Within GGA-PBE, a (10-10)-oriented surface of wurtzite indium antimonide (8.1 Å film) is found to have an EA of 3.90 eV. As measured, InSb (zincblende, F-43m) has an electron affinity of 4.59 eV (298 K).

Within GGA-PBE, a (11-20)-oriented surface of AlBN₂ (space group R3m) (5.7 Å film) is found to have an EA of 2.82 eV.

InAlK₂Te₄ (space group I-42m) was studied in GGA-PBEsol, where its electron effective mass m* equals 0.31 m0.

Within PBEsol+D3(BJ), a two-dimensional structure of Ga₃In₃S₂Se₄ (space group Cm) (1 layer) (remark: doubtful) is found to have a VBM depth below vacuum of 5.81 eV.